{"compound": "Sc2Se3", "space_group": "No. 71", "method": "TM", "calculated E_g (direct) [eV]": 0.614, "measured": "Sc2Se3 (Fddd): band gap = 2.13 eV"}